DFT results

* cubic zirconia (Fm3̄m, no. 225): HSEsol transverse optical phonon frequency at the Γ point 271 cm^-1 [experimental value: zone-centre TO phonon 354 cm⁻¹ (fluorite)]
* cubic barium fluoride: PBE+D3 transverse optical phonon frequency at the Γ point 173 cm^-1 [experimental value: zone-centre TO phonon 189 cm⁻¹ (infrared absorption maximum)]
* cubic boron nitride: PET-OMAD, harmonic, on a structure that the potential relaxed and DFT didn't transverse optical phonon frequency at the Γ point 1030 cm^-1 [experimental value: zone-centre TO phonon 1060 cm⁻¹ (cubic)]
* zinc-blende mercury selenide (F4̄3m, no. 216): optB88-vdW transverse optical phonon frequency at the Γ point 115 cm^-1 [experimental value: zone-centre TO phonon 121 cm⁻¹ (cubic)]
* B1 cadmium oxide: PBEsol transverse optical phonon frequency at the Γ point 253 cm^-1 [experimental value: zone-centre TO phonon 32.5 meV]
* rock-salt lead telluride (Fm3̄m, no. 225): revPBE+D3 transverse optical phonon frequency at the Γ point 53.9 cm^-1 [experimental value: zone-centre TO phonon 32.2 cm⁻¹ (300 K)]
* nantokite (copper(I) chloride): BLYP transverse optical phonon frequency at the Γ point 101 cm^-1 [experimental value: zone-centre TO phonon 165 cm⁻¹ (γ)]
* KTaO3 (Pm-3m): r2SCAN+D3 (remark: the highest polar mode's) transverse optical phonon frequency at the Γ point 194 cm^-1
* zinc-blende gallium arsenide (F4̄3m, no. 216): BLYP transverse optical phonon frequency at the Γ point 235 cm^-1 [experimental value: zone-centre TO phonon 269 cm⁻¹ (zincblende, 300 K, high-resistivity, oscillator fit to infrared data)]
* rock-salt potassium fluoride: MS2 transverse optical phonon frequency at the Γ point 184 cm^-1 [experimental value: zone-centre TO phonon 191 cm⁻¹ (table mostly at 300 K)]
* 3R-cuprous chromite: RPBE (remark: the highest polar mode's) transverse optical phonon frequency at the Γ point 620 cm^-1
* rock-salt AgBr (Fm-3m): r2SCAN-L transverse optical phonon frequency at the Γ point 80.7 cm^-1 [experimental value: zone-centre TO phonon 76 cm⁻¹ (infrared absorption)]